{"compound": "monoclinic ZrO₂", "system": "defect pair of Cl on the O site and Si on the Zr site, charge state +1, 3-fold coordinated O site, C1 symmetry", "method": "PBEsol at r2SCAN's lattice", "average distance between the defect Si atom and 2 neighboring O atoms [Å]": 1.749}